A neutral Te-on-Tl antisite (8-fold site) in AgTl3Te2 [P21/c] (24-atom cell) was studied in r²SCAN, where its average displacement of first-nearest-neighbor atoms away from the defect site equals 0.026 angstrom and its maximum host-atom displacement equals 0.503 angstrom.
Within r²SCAN, the (100) PtNi₂ surface [C2/m] (3.9 Å thick layer) is found to have a γ_surf of 2.10 J m-2.
the (100) calcium nitride surface [C2/m] (12.1 Å thick layer) was studied in HSE06, where its computed lowest direct bandgap equals 1.233 eV. As measured, bulk Ca3N2 (α, anti-bixbyite, Ia-3) has a band gap of 1.55 eV.
the (101) MgSc₄Zr surface [P4/mmm] (12.4 Å thick layer) was studied in HSE06, where its vacuum work function equals 3.25 eV.